crystal & system & method & remark & ⁴⁷Ti principal hyperfine coupling constant (smallest in magnitude) [MHz] & intermediate-magnitude principal value of the ⁴⁷Ti hyperfine tensor [MHz] & ⁴⁷Ti hyperfine matrix eigenvalue with the largest absolute value [MHz] & core contribution to A$_{iso}$(⁴⁷Ti) [MHz] \\
\hline
rutile TiO$_2$ & $\mathrm{Mg_{Ti}}$–$\mathrm{V_{O}}$ center, charge +1, spin 1/2, about C1 symmetry, nucleus: Ti with 6 O at 1.86 to 2.04 Å, 4.51 Å from the atom with the most spin & HSE06 & this charge is never the stable one & -0.19 & -0.20 & -0.52 & 0.02 \\